DFT results

Formula  System  Functional  Remark  r(P_attacked–O_leaving) [Å]  P–O_mol distance at the attacked P [Å]  Distance between the attacking molecule's oxygen and the transferring hydrogen [Å]  Leaving O–transferred H separation [Å]
borophosphosilicate glass with three B and two P to 14 Si (modelled as Si28B6P4O75)  reaction P-O + CH3OH → P-OCH3 + H-O of one molecule with one P-O bond, at one 1.58 Å bond picked for a low transition state, with the attacked P bonded to 4 O, and the leaving O to 1 P and 1 Si at an angle of 137° to the bond, at the transition state  r2SCAN+rVV10  the glass is a bond-switching model; other bonds change too; the highest of 2 saddles; the H passes by way of another atom; a higher saddle may lie on the way  2.26  1.59  3.25  1.74